Computed values

Si: silicon with 2 O and 1 Si added, structure 7d0e8b by r2SCAN => net change in energy since the start -0.90 eV